Computed values

A surface Al atom (bonded to 5 O, and to O of the adsorbate; 2.0 Å below the adsorbate-free surface's top heavy atom) beside intact adsorbed Ti(OiPr)4 on amorphous Al2O3 surface at a coverage of 7.2 OH per nm² (coverage 0.45 per nm²) was studied in r2SCAN on r2SCAN+rVV10 geometries (remark: one small patch, and a learned potential made the glass; the surface is metastable, as it has a lower form; a bond of the surface opens), where its ground-state Bader charge of Al equals 2.52 e and its q_Bader(Al) with the core hole (hole charge included) equals 2.97 e.

Within PBE0-D3(BJ)//ωB97X-D3(BJ), the product complex of the gas-phase ligand exchange Rh(C2H4)2(acac) + SiH2Cl2 → Rh(C2H4)2Cl + SiH2ClOC(CH3)(CHC(CH3)(O)) (singlet; acac: acetylacetonate) (remark: not checked against measurements) is found to have a H_rel (298 K, separated reactants as zero) of -35.2 kJ/mol.

Within harmonic transition-state theory on rev-vdW-DF2, the reaction Ru(acac)2(CO)2* + O* → Ru(acac)(CO)2* + CH3C(O)2CHC(CH3)O* on Ru(10-11) (acac: acetylacetonate) (remark: this method missed its lab check on barriers; the saddle is only one stage's, and another may be higher; the barrier may be far too high, as the path may not begin at the reactant's lowest pose; DFT didn't follow the whole path) is found to have a log10 of the forward rate constant in site⁻¹ s⁻¹ at 200 °C and unit coverages of -8.1, a log10 of the forward rate constant in site⁻¹ s⁻¹ at 300 °C and unit coverages of -4.5, a log10 of the forward rate constant in site⁻¹ s⁻¹ at 400 °C and unit coverages of -2.0 and a common logarithm of the rate constant of the back reaction in s⁻¹ per site, at 300 °C and unit coverages of -6.2.

A Zn atom (neighbours O at 1.91, 1.93 and 2.02 Å; H at 1.71 Å; nearest metal Zn at 2.72 Å; 1.71 Å from the defect) at interstitial H (charge -1; as H on metal; nearest metals Zn at 1.7 Å, In at 1.9 Å, Zn at 2.7 Å, Zn at 2.8 Å and Zn at 3.0 Å) in amorphous In-Zn oxide (In:Zn = 1:5) was studied in r2SCAN ΔSCF (remark: not checked against measurements; a learned potential made the glass; usually not the lowest form at this charge; includes a lasting rearrangement of the glass; without the cell's charged background, about 0.2 eV higher per unit of positive charge), where its Zn 2p BE shift vs. mean Zn BE of the defect-free film equals 0.12 eV.

Na at the Hf position in ferroelectric orthorhombic hafnia was studied in DD-RSH-CAM, where its (+1/−1) transition level above the valence band equals 1.94 eV and its (+1/−1) transition level below the conduction band equals 5.18 eV.

Within PBEsol on r2SCAN+rVV10 geometries, a substrate-free Hf0.5Zr0.5O2 film 6 cation layers thick, cut parallel to the (001) plane of the monoclinic P21/c crystal (Hf and Zr in alternate planes, 2×1 cell, bare, doped with 1 La for Hf and 1 F for O per 53 Å² cell, dopants in the second cation layer at the face with the lower vacuum level before doping) (remark: the same calculation in r2SCAN+rVV10 missed its lab check) is found to have a dopant segregation energy (mid-film reference, negative when segregation is favored) of -0.418 eV per La.

Within r2SCAN+rVV10, the reaction O-H* + O-GeCl3* → (O)2GeCl2* + HCl (later ligand exchange; following O-H* + GeCl4 → O-GeCl3* + HCl; the grafted Ge is bonded to one O of the surface) on OH-terminated amorphous SiO2 (4.1 OH/nm²) (1.45 nm² cell) (remark: one patch of a glass that a learned potential made) is found to have a Ge-O bond length of the newly formed bond in the product of 1.72 angstrom.

Within r2SCAN+rVV10, HfO2 (polar orthorhombic, No. 29) doped with La and V on 9.38% and 9.38% of the cation sites respectively (stress-free, one quasi-random Hf26La3V3O64 cell, single domain, axis 1 the long one and 3 along the polarization as counted from fluorite) (remark: not checked against measurements; the polar phase is strongly distorted) is found to have a piezoelectric tensor component d33 of -6.6 pm/V, a piezoelectric tensor component d31 of -45.4 pm/V, a piezoelectric tensor component d32 of -2.6 pm/V, a piezoelectric tensor component d15 of -26.7 pm/V, a piezoelectric tensor component d24 of 10.6 pm/V and a clamped-film piezoelectric coefficient d33,f along c of -9.85 pm/V.

thermal ALD of TiSi2 on Si/Ti-terminated C54-TiSi2(131) (axes a < b < c) from Ti(CH3CH(CH3)O)4, then Si2Cl6, then H2 (doses: 10 Pa for 2 s then 100 Pa for 10 s then 100 Pa for 10 s, with 5 s purges) was studied in a mean-field microkinetic model on RPBE//rev-vdW-DF2 (worse than guessing on published processes) (remark: this model missed its lab check; growth from the precursor alone may be false; the model has no sink for the precursor's carbon, so any that stays limits growth; saturation is unsure, as dense layers rebuild the surface; no growth of TiSi2, with solid TiC favoured; that may be false, as this functional puts deposition too far uphill; not yet steady), where its net growth per cycle of silicon at a deposition temperature of 200 °C equals 0.013 atoms/nm² and its net growth per cycle of titanium at a deposition temperature of 200 °C equals 0.082 atoms/nm².

An O atom (neighbours Ga at 1.88 Å (which has 3 O), Ga at 1.88 Å (4 O), Ga at 1.92 Å (4 O); 2.52 Å from the defect) at an O vacancy holding one H (charge -1; as H on metal; the missing O was bonded to 3 Ga; nearest metals Ga at 1.6 Å, Ga at 2.1 Å, Ga at 2.9 Å, In at 3.1 Å and In at 3.4 Å) in a-In-Ga-O (cation ratio In:Ga = 1:2) was studied in r2SCAN (remark: not checked against measurements; a learned potential made the glass; metals trap two of the electrons, and in HSE06 such forms are almost never as stable as charge +1; includes a lasting rearrangement of the glass; without the cell's charged background, about 0.2 eV higher per unit of positive charge; with the core hole its sign may differ), where its O 1s binding energy shift without final-state effects, relative to the O average in the defect-free film equals 0.61 eV and its initial-state O 1s core-level binding energy shift relative to the same atom in the defect-free structure equals 0.84 eV.

A Ga–Au defect pair (Ga_Si–Au_Si) in silicon (net spin 1 μB at charge -1 and 0 μB at charge -2) was studied in HSE06, where its (−1/−2) double acceptor level above the valence band equals 1.10 eV and its (−1/−2) double acceptor level below the conduction band equals 0.03 eV.

Within RPBE//rev-vdW-DF2, the elementary step cyclo[CH2CH2CH2CH2CH2]* → cyclo[CH2CH2CH2CH2CH]* + H* on the Co/Si-terminated CoSi2(110) surface (remark: the reactant is unbound in this method, so this means little) is found to have a reaction barrier measured from the adsorbed reactant of 1.20 eV.

An In atom (bonded to 5 O at 2.07 to 2.37 Å and 1 N at 2.29 Å; bonded to the added N; 0.5 Å into the amorphous Al2O3 from the interface) at an O vacancy with added N (charge +5; 1.8 Å into the amorphous Al2O3 from the interface) in a stack of a-Al2O3 on a-InGaZnO4 was studied in PBEsol ΔSCF on HSE06 geometries (remark: atoms' shifts narrowly missed their lab check; one small model of the interface; includes a wider rearrangement of the stack; an unsure alignment; atoms move off their sites; a final state kept from drawing electrons into an empty level; the band offset between the layers probably has the wrong sign), where its In 3d binding energy shift relative to the average inside the defect-free amorphous InGaZnO4 equals 1.23 eV, its initial-state In 3d CLS vs. the mean line of the defect-free a-InGaZnO4 interior equals 1.12 eV and its In 3d binding energy shift arising from final-state effects, relative to the average line inside the amorphous InGaZnO4 in the absence of the defect equals 0.11 eV.

the surface reaction RhCl3(ads) + B(ads) → RhCl2(ads) + BCl(ads) on Rh(111) bearing 23.8 preadsorbed B per nm² (1.01 nm² cell) was studied in RPBE//rev-vdW-DF2 (remark: the surface itself rearranges; the layer rearranges into a lower form than its reference; an adsorbed state may be short-lived; it may split as it lands; the layer has a lower arrangement that the search missed; the barrier may be too high, as the path starts above the reactants' lowest state), where its ΔE‡ from the separately adsorbed reactants equals 1.44 eV.

Within CCSD(T)//ωB97X-D3(BJ), the vapor-phase conversion of IrHF5 and AlH3 into IrH2F4 and AlH2F by exchange of ligands (remark: not checked against measurements; strong spin-orbit coupling is left out; its basis overbinds saddles with such heavy atoms, so the barrier is probably too low) is found to have a relative enthalpy of the transition state at 298 K, quartet path, step 1/2, versus separated reactants of -299.0 kJ/mol.

bulk diffusion of Cl in fcc Ag was studied in r2SCAN (remark: this method missed its lab check), where its diffusion activation energy Q, including any defect formation equals 1.15 eV.

Within HSE06 on r2SCAN geometries, an O atom (bonded to 2 In and 1 Ga; 3.95 Å from the defect) at interstitial H (charge +1; as a hydroxyl; nearest metals Zn at 2.4 Å, Zn at 2.5 Å, In at 2.5 Å, Ga at 2.7 Å and In at 2.7 Å) in amorphous In-Ga-Zn oxide (In:Ga:Zn = 2:1:3) (remark: such values missed their lab check; a learned potential made the glass; includes a lasting rearrangement of the glass) is found to have a ¹⁷O quadrupolar coupling constant C_Q of 4.42 MHz.

A C atom (bonded to H and 2 C; one of 5 alike) of intact adsorbed aniline on p(2×2) asymmetric-dimer phase of clean Si0.5Ge0.5(100) (coverage 0.82 per nm²) was studied in r2SCAN on r2SCAN+rVV10 geometries (remark: one random arrangement of the alloy), where its ground-state Bader charge of C equals 0.02 e and its range (max − min) of C 1s shifts over like atoms in the initial-state approximation equals 0.19 eV.

An O atom (bonded to 3 In and 1 Zn; 3.83 Å from the defect) at interstitial H (charge +1; as a hydroxyl; nearest metals Zn at 2.4 Å, Zn at 2.5 Å, Zn at 2.5 Å, In at 2.6 Å and In at 2.7 Å) in amorphous phase of In-Ga-Zn-O with 5:1:3 cation stoichiometry was studied in r2SCAN (remark: such values missed their lab check; a learned potential made the glass; the structure isn't a minimum in HSE06; includes a lasting rearrangement of the glass), where its ¹⁷O quadrupolar coupling constant C_Q equals 1.14 MHz and its η_Q equals 0.55.

Within r2SCAN on HSE06 geometries, Pt at the Si position in 3C-silicon carbide (F-43m, no. 216) (3C polytype, charge 0, spin 1, about Cs symmetry) (remark: the ground state is unsure) is found to have an integrated spin density summed over all C sites of 1.10 electrons, an integrated spin density summed over all Pt sites of 0.55 electrons and an integrated spin density summed over all Si sites of 0.35 electrons.

an intact N2 molecule in the interstitial space of amorphous In–Ga–Zn oxide (In/Ga/Zn = 5/1/6) (at a site beside a void where it rests at charge 0 as an N2 molecule, with N bonded to Zn at 2.49 Å, and N bonded to no metal, Fermi level at the conduction band minimum, against N2 gas) was studied in r2SCAN (remark: a learned potential made the glass; not checked against measurements; without dispersion; one site in one model), where its defect formation energy, q = 0 equals 0.49 eV.

CHC(ads) → C2(ads) + H(ads) over Si-precovered (14.4 per nm²) Ru/Si-terminated RuSi(110) of the CsCl type (0.97 nm² cell) was studied in r2SCAN+rVV10//rev-vdW-DF2 (remark: the same calculation in rev-vdW-DF2 missed its lab check on clean surfaces' barriers; an adsorbed state may be short-lived; the barrier may be too high, as the path starts above the reactants' lowest state; the surface itself rearranges), where its reaction barrier measured from the adsorbed reactant equals 2.09 eV.

A Ga atom (bonded to 6 O; 3.18 Å from the defect) at an O vacancy holding one H (charge -1; as H on metal; the missing O was bonded to 3 Ga; nearest metals Ga at 1.7 Å, Ga at 1.7 Å, Ga at 2.0 Å, Ga at 3.3 Å and Ga at 3.3 Å) in amorphous Ga2O3 (a-Ga2O3) was studied in LAK on r2SCAN geometries (remark: such values missed their lab check; a learned potential made the glass; metals trap two of the electrons), where its ⁷¹Ga quadrupolar coupling constant C_Q equals 15.8 MHz.

Within HSE06, Co on B's site in BN (F-43m) (net spin 2 μB at charge 0 and 3 μB at charge -1) is found to have a (0/−1) acceptor level above the valence band of 2.13 eV and a (0/−1) acceptor level below the conduction band of 3.66 eV.

the reactant complex of the gas-phase oxidative addition Ir(hfac)(CO)2 + N2H4 → Ir(hfac)(NH2)2(CO)2 (singlet; hfac: hexafluoroacetylacetonate) was studied in PW6B95-D3(BJ)//ωB97X-D3(BJ) (remark: not checked against measurements), where its H_rel (298 K, separated reactants as zero) equals -30.5 kJ/mol.

An O atom (neighbours Ga at 2.00 Å (which has 5 O), In at 2.09 Å (5 O), In at 2.15 Å (5 O), In at 2.36 Å (6 O)) in amorphous In-Ga-Zn oxide (In:Ga:Zn = 10:1:1) (defect-free, quenched sample 6, 1 eV broadening, energy scale calibrated to ZnO's measured peak) was studied in r2SCAN with half a core hole (remark: not checked against measurements; a learned potential made the glass), where its absolute height of the 1st of 2 peaks in the oxygen K-edge absorption spectrum equals 1.10 Mb and its cross section at the 2nd of 2 maxima in the O K-edge NEXAFS equals 0.99 Mb.

Within r2SCAN ΔSCF on HSE06 geometries, a Zn atom (bonded to 3 O at 1.88 to 1.92 Å; 5.3 Å from the defect's centre; 1.6 Å into the amorphous In3GaZn2O8 from the interface) at an In vacancy with added H (charge +1; spin moment 1 μB; 1.6 Å into the amorphous In3GaZn2O8 from the interface) in a stack of amorphous Al2O3 on amorphous In3GaZn2O8 (remark: atoms' shifts narrowly missed their lab check; one small model of the interface; the mean of any spin-split line; the passivant doesn't stay bonded at the defect) is found to have a XPS binding-energy shift of Zn 2p from the same atom's defect-free value of 0.64 eV.

An O atom (bonded to 2 In and 1 Ga; 3.31 Å from the defect) at interstitial H (charge -1; as a hydroxyl; nearest metals Ga at 2.2 Å, Ga at 2.4 Å, In at 2.7 Å, In at 3.0 Å and Ga at 3.2 Å) in a-In-Ga-O (cation ratio In:Ga = 1:5) was studied in r2SCAN (remark: not checked against measurements; a learned potential made the glass; metals trap two of the electrons, and in HSE06 such forms are almost never as stable as charge +1; includes a lasting rearrangement of the glass; without the cell's charged background, about 0.2 eV higher per unit of positive charge; with the core hole its sign may differ), where its O 1s binding energy shift without final-state effects, relative to the O average in the defect-free film equals -0.69 eV and its initial-state O 1s core-level binding energy shift relative to the same atom in the defect-free structure equals -0.65 eV.

a single Ti adatom at an A step (with a square microfacet) of Zr(0001) was studied in transition-state theory on RPBE with PBEsol's prefactor (remark: the same calculation in r2SCAN+rVV10 missed its lab check on barriers; functionals disagree on its spin; the slab's magnetism may be an artefact; the prefactor is assumed, and may be tenfold off), where its per-path rate constant for interlayer exchange down the step at 25 °C equals 1.5e+06 s⁻¹, its per-path rate constant for interlayer exchange down the step at 100 °C equals 2.9e+07 s⁻¹, its per-path rate constant for interlayer exchange down the step at 250 °C equals 8.8e+08 s⁻¹ and its per-path rate constant for interlayer exchange down the step at 400 °C equals 5.8e+09 s⁻¹.

adsorbed Ti(C6H6)2(NH3) on N/Ti-terminated TiN(100) was studied in rev-vdW-DF2, where its total net Bader charge summed over the adsorbate atoms equals -0.03 e, its ΔWF on adsorption, 1.34 nm² per adsorbate equals -0.85 eV and its highest harmonic wavenumber of the adsorbate equals 3470 cm-1.

the aqueous oxidation of the Si-Si bond of SiH3-SiH3 (a cluster model of silicon) by H2O2 with HCl (3 further explicit waters, etchant at 1 mol/L, its parts already together, multistep oxidation) was studied in ωB97M-V/C-PCM//B3LYP-D4 (remark: this method missed its lab check; in ωB97M-V/SMD it lies below a neighboring minimum, so is no barrier from that side), where its G(TS2) − G(separated reactants) at 25 °C (TS2: Si–O formation, Si–Si and O–O cleavage) equals 139.0 kJ/mol.

Within ωB97M-V//r2SCAN+rVV10, the etch reaction SrF2(s) + NH3(g) → SrF(NH2)(g) + HF(g) of SrF2(s) (Fm-3m) (remark: only r2SCAN+rVV10 has a lab check's verdict) is found to have an overall reaction energy per atom removed of 6.28 eV.